First-principles data

1. bare Ge(001)-2×1 surface, reaction SiH2Cl2(g) → SiHCl2* + H* (dissociative adsorption; SiHCl2 goes to the Ge atom and H to the Si atom) at the two atoms of one dimer (bare Ge and bare Si), 2.56 nm² cell: r2SCAN+rVV10 zero-point correction to the activation barrier (from the adsorbed state) -0.03 eV, zero-point correction to the transition-state energy (relative to the separated reactants) -0.02 eV, zero-point correction to the adsorption energy before reaction 0.01 eV, zero-point correction to the reaction energy (from the separated reactants to the product) 0.01 eV
2. clean Si(001)-2×1, strained by +1.5% in its plane, reaction AsH3(g) → AsH2* + H* (dissociative adsorption) at the two atoms of one dimer (bare Si and bare Si), 2.44 nm² cell: r2SCAN+rVV10 zero-point correction to the activation barrier (from the adsorbed state) -0.09 eV, zero-point correction to the transition-state energy (relative to the separated reactants) -0.01 eV, zero-point correction to the adsorption energy before reaction 0.08 eV, zero-point correction to the reaction energy (from the separated reactants to the product) 0.07 eV
3. hydroxylated (0001) surface of α-Al2O3 with a bridging OH density of 15.3 nm⁻², reaction O-H* + HfBr4 → O-HfBr3* + HBr (first ligand exchange), 1.37 nm² cell: r2SCAN+rVV10 zero-point correction to the activation barrier (from the adsorbed state) -0.19 eV, zero-point correction to the transition-state energy (relative to the separated reactants) -0.17 eV, zero-point correction to the adsorption energy before reaction 0.02 eV, zero-point correction to the reaction energy (from the separated reactants to the separated products) -0.16 eV
4. fluorinated wurtzite ZnO(0001), with 5.6 bridging F per nm², etch step *ZnF + HF(g) → *ZnF-F + H (on 1 O) (HF splitting its H-F bond), at a site with one O that starts bonded to Zn at 1.93, Zn at 1.93, Zn at 1.93 and Zn at 1.98 Å, 1.08 nm² cell: r2SCAN+rVV10 (remark: the polar slab has an unscreened field) zero-point correction to the activation barrier (from the adsorbed state) -0.06 eV, zero-point correction to the transition-state energy (relative to the separated reactants) -0.01 eV, zero-point correction to the adsorption energy before reaction 0.05 eV, zero-point correction to the reaction energy (from the separated reactants to the product) 0.09 eV